## a-InGaZnO₄ cooled at a rate of 3 × 10¹² K/s, O atom (bonded to 1 In and 2 Ga; 3.20 Å from the defect) at an O vacancy (charge 0; the missing O was bonded to 2 Ga and 2 Zn; nearest metals Ga at 1.5 Å, Zn at 1.8 Å, Zn at 1.9 Å, Ga at 2.4 Å and Zn at 3.5 Å)
r²SCAN results
remark: not checked against measurements; a learned potential made the glass; with the core hole its sign may differ
initial-state O 1s binding-energy shift (relative to its element's mean in the defect-free film): -0.02 eV
initial-state O 1s binding-energy shift (relative to the same atom without the defect): 0.23 eV

## amorphous In-Ga-Zn oxide (In:Ga:Zn = 2:1:1), O atom (bonded to 1 In, 1 Ga and 1 Zn; 3.61 Å from the defect) at an O vacancy holding one H (charge +1; as H on metal; the missing O was bonded to 2 In and 2 Zn; nearest metals Zn at 1.8 Å, Zn at 2.0 Å, In at 2.3 Å, In at 2.6 Å and Ga at 3.4 Å)
r²SCAN results
remark: not checked against measurements; a learned potential made the glass; without the cell's charged background, about 0.2 eV higher per unit of positive charge; with the core hole its sign may differ
initial-state O 1s binding-energy shift (relative to its element's mean in the defect-free film): -0.16 eV
initial-state O 1s binding-energy shift (relative to the same atom without the defect): -0.02 eV